- otherwise H-covered Si(110), band of the Si-Si stretch of SiH3 bonded to Si (mixed with the motion of the slab's own bonds; one mode per cell) at the reacting site before the step SiH3* → SiH* + H2(g) (at two bonded surface atoms (Si-SiH3 and Si-H)), 1.3 nm² cell: GGA-PBEsol (remark: not checked against measurements; less sure, as it couples to atoms that were held; rough, from few k-points) IR band intensity per simulation cell (sum over both field directions parallel to the surface) 12 km/mol
- (101)-oriented alpha-cristobalite SiO2 with 4.9 Q3 Si-OH surface sites per nm², band of the Si-O stretch of OH bonded to Hf and Si (mixed with the motion of the slab's own bonds; one mode per cell) at the reacting site after the step O-HfCl3* + NH3 → O-HfCl2(NH2)* + HCl (earlier: HfCl4 binds at O-H and loses Cl as HCl), computational cell 1.6 nm² in area: GGA-PBEsol (remark: not checked against measurements; the product may have lower forms) infrared intensity I⊥ (per cell, field perpendicular to the surface plane) 58 km/mol